Simulation summary

Task: estimate the DFT (PBE) result for AuNPTl (space group R3m, No. 160) (at p = 3 GPa) (remark: doubtful).
Answer: ⟨vF⟩ 5.585 10⁵ m/s

Task: estimate the DFT (PBE) result for hexagonal close-packed Rh (-0.5% strain applied along the [0001] axis) (remark: doubtful).
Answer: ⟨vF⟩ 3.648 10⁵ m/s

Task: estimate the DFT (PBE) result for BaSc₂Zr (space group P6̄m2, No. 187) (with the lattice vectors of BaY₂Zr) (remark: doubtful).
Answer: ⟨vF⟩ 1.956 10⁵ m/s

Task: estimate the DFT (PBE) result for Cu₂Ni (space group I4/mmm, No. 139) (with the lattice vectors of PtCu₂).
Answer: ⟨vF⟩ 4.101 10⁵ m/s